| formula | symmetry | measured | method | remark | result |
|---|---|---|---|---|---|
| RuNiGeSi | P4mm, No. 99 | - | MACE-MPA-0 (machine-learned potential) | - | elastic constant C44 23.35 GPa; Poisson's ratio (Hill average) 0.403; longitudinal speed of sound in a polycrystal 5.253 km/s; transverse speed of sound in a polycrystal 2.120 km/s; elastic Debye temperature 306.7 K |
| B$_3$V$_3$N$_8$ | P$\bar{6}$, No. 174 | - | PET-OMAD-S (machine-learned potential) | - | elastic constant C44 54.71 GPa; Poisson's ratio (Hill average) 0.358; longitudinal speed of sound in a polycrystal 9.002 km/s; transverse speed of sound in a polycrystal 4.232 km/s; elastic Debye temperature 668.9 K |
| TaW$_2$Mo$_3$C$_6$ | P3m1, No. 156 | - | MACE-MPA-0 (machine-learned potential) | - | elastic constant C44 125.1 GPa; Poisson's ratio (Hill average) 0.320; longitudinal speed of sound in a polycrystal 7.186 km/s; transverse speed of sound in a polycrystal 3.701 km/s; elastic Debye temperature 563.7 K |
| Al$_8$P$_7$As | R3, No. 146 | - | GFN1-xTB (tight binding) | - | elastic constant C44 36.37 GPa; Poisson's ratio (Hill average) 0.269; Vickers hardness (empirical estimate) 5.428 GPa; longitudinal speed of sound in a polycrystal 6.532 km/s; transverse speed of sound in a polycrystal 3.675 km/s; elastic Debye temperature 450.0 K |
| BaPbF$_4$ | P4/nmm, No. 129 | - | PET-MAD-S 1.6+D3(BJ) (machine-learned potential) | - | elastic constant C44 14.12 GPa; Poisson's ratio (Hill average) 0.274 |
| PbAs2O6 | P-31m | - | PET-OMat-S (machine-learned potential) | - | elastic constant C44 40.51 GPa; Poisson's ratio (Hill average) 0.291; longitudinal speed of sound in a polycrystal 5.462 km/s; transverse speed of sound in a polycrystal 2.963 km/s; elastic Debye temperature 415.9 K |
| ScInN$_2$ | P4/mmm, No. 123 | - | SevenNet-l3i5 (machine-learned potential) | - | elastic constant C44 92.90 GPa |
| GeSn4 | R-3m | - | MACE-MPA-0 (machine-learned potential) | - | elastic constant C44 9.50 GPa |
| ScBi2AlO6 | R3 | - | SevenNet-l3i5 (machine-learned potential) | - | elastic constant C44 49.15 GPa; Poisson's ratio (Hill average) 0.281; longitudinal speed of sound in a polycrystal 4.857 km/s; transverse speed of sound in a polycrystal 2.680 km/s; elastic Debye temperature 381.5 K |
| Na$_6$SbBi | P$\bar{6}$m2, No. 187 | - | PBE | doubtful | elastic constant C44 7.61 GPa; Poisson's ratio (Hill average) 0.244; longitudinal speed of sound in a polycrystal 3.209 km/s; transverse speed of sound in a polycrystal 1.867 km/s; elastic Debye temperature 197.1 K |
| TiTaMo$_6$ | P4/mmm, No. 123 | - | EAM (force field) | - | elastic constant C44 106.0 GPa; Poisson's ratio (Hill average) 0.303; longitudinal speed of sound in a polycrystal 5.992 km/s; transverse speed of sound in a polycrystal 3.185 km/s; elastic Debye temperature 420.2 K |
| GaTaC$_2$ | P6$_3$mc, No. 186 | - | PET-OMAD-S (machine-learned potential) | - | elastic constant C44 42.80 GPa; Poisson's ratio (Hill average) 0.339; longitudinal speed of sound in a polycrystal 5.353 km/s; transverse speed of sound in a polycrystal 2.641 km/s; elastic Debye temperature 372.0 K |
| Ba$_2$HfO$_4$ | I4/mmm, No. 139 | - | PET-MAD-S 1.6 (machine-learned potential) | - | elastic constant C44 51.01 GPa |
| Be$_2$TaVB$_2$ | P$\bar{6}$m2, No. 187 | - | MACE-MPA-0 (machine-learned potential) | - | elastic constant C44 284.4 GPa; Poisson's ratio (Hill average) 0.188; longitudinal speed of sound in a polycrystal 8.947 km/s; transverse speed of sound in a polycrystal 5.548 km/s; elastic Debye temperature 868.5 K |
| Li$_{12}$TeMoN$_8$ | P$\bar{4}$m2, No. 115 | - | PET-OMat-S (machine-learned potential) | - | elastic constant C44 65.44 GPa; Poisson's ratio (Hill average) 0.161; longitudinal speed of sound in a polycrystal 7.374 km/s; transverse speed of sound in a polycrystal 4.687 km/s; elastic Debye temperature 708.7 K |
| Ir$_2$PtNi | P3m1, No. 156 | - | PET-OMat-S (machine-learned potential) | - | elastic constant C44 56.50 GPa; Poisson's ratio (Hill average) 0.347; longitudinal speed of sound in a polycrystal 4.552 km/s; transverse speed of sound in a polycrystal 2.204 km/s; elastic Debye temperature 305.6 K |
| InGa$_4$Sb$_5$ | I$\bar{4}$, No. 82 | - | PBEsol | - | elastic constant C44 35.64 GPa; Poisson's ratio (Hill average) 0.260; Vickers hardness (empirical estimate) 4.241 GPa; longitudinal speed of sound in a polycrystal 3.934 km/s; transverse speed of sound in a polycrystal 2.239 km/s; elastic Debye temperature 239.2 K |
| Ga2TeS | R-3m | - | MACE-MPA-0 (machine-learned potential) | - | elastic constant C44 26.69 GPa |
| Mg3Hg2ZnTe6 | P3m1 | - | PET-MAD-S 1.6 (machine-learned potential) | - | elastic constant C44 9.24 GPa |
| HgAsSe$_2$ | R$\bar{3}$m, No. 166 | - | PBE | - | elastic constant C44 -10.13 GPa |
| InGa$_2$Sb$_3$ | R3, No. 146 | - | MACE-MPA-0 (machine-learned potential) | - | elastic constant C44 21.13 GPa; Poisson's ratio (Hill average) 0.282; Vickers hardness (empirical estimate) 3.535 GPa; longitudinal speed of sound in a polycrystal 3.780 km/s; transverse speed of sound in a polycrystal 2.083 km/s; elastic Debye temperature 218.2 K |
| Al4TeSeS2 | P3m1 | - | SevenNet-0+D3(BJ) (machine-learned potential) | - | elastic constant C44 6.64 GPa; Poisson's ratio (Hill average) 0.299 |
| CdHgSe$_2$ | P$\bar{4}$m2, No. 115 | - | PBEsol | - | elastic constant C44 21.89 GPa; Poisson's ratio (Hill average) 0.370; longitudinal speed of sound in a polycrystal 3.234 km/s; transverse speed of sound in a polycrystal 1.467 km/s; elastic Debye temperature 161.0 K |
| Hg$_6$SSe$_2$Te$_3$ | P3m1, No. 156 | - | Stillinger-Weber (force field) | - | elastic constant C44 15.06 GPa |
| AuAgI2 | R3m | - | PET-OMat-S (machine-learned potential) | - | elastic constant C44 4.94 GPa; Poisson's ratio (Hill average) 0.405; longitudinal speed of sound in a polycrystal 2.441 km/s; transverse speed of sound in a polycrystal 0.975 km/s; elastic Debye temperature 100.1 K |
| HgS | P6$_3$mc, No. 186 | HgS (cinnabar, P3121): longitudinal speed of sound 2.4 km/s, transverse speed of sound 1.27 km/s; HgS (phase not stated): Debye temperature 152 K (calorimetric, extrapolated to 0 K) | Stillinger-Weber (force field) | - | elastic constant C44 21.88 GPa; Poisson's ratio (Hill average) 0.342; longitudinal speed of sound in a polycrystal 3.622 km/s; transverse speed of sound in a polycrystal 1.776 km/s; elastic Debye temperature 202.7 K |
| Sn$_2$CGe | P3m1, No. 156 | - | MACE-MPA-0 (machine-learned potential) | - | elastic constant C44 22.97 GPa |
| LiCu$_3$Sn$_2$ | P$\bar{3}$m1, No. 164 | - | PET-MAD-S 1.6 (machine-learned potential) | - | elastic constant C44 24.52 GPa |
| TiIrCo$_2$ | P4/mmm, No. 123 | - | MACE-MPA-0 (machine-learned potential) | - | elastic constant C44 143.0 GPa; Poisson's ratio (Hill average) 0.292; longitudinal speed of sound in a polycrystal 5.406 km/s; transverse speed of sound in a polycrystal 2.929 km/s; elastic Debye temperature 416.8 K |
| InGa4AlN6 | R3 | - | PET-OMat-S+D3(BJ) (machine-learned potential) | - | elastic constant C44 88.27 GPa; Poisson's ratio (Hill average) 0.252; Vickers hardness (empirical estimate) 15.10 GPa; longitudinal speed of sound in a polycrystal 7.184 km/s; transverse speed of sound in a polycrystal 4.135 km/s; elastic Debye temperature 598.1 K |
| Zn$_2$STe | R3m, No. 160 | - | PET-OMat-S (machine-learned potential) | - | elastic constant C44 18.68 GPa; Poisson's ratio (Hill average) 0.304; longitudinal speed of sound in a polycrystal 4.089 km/s; transverse speed of sound in a polycrystal 2.169 km/s; elastic Debye temperature 247.5 K |
| Ag | - | C44 46.1 GPa (fcc, 298 K) | PBE | - | elastic constant C44 43.56 GPa |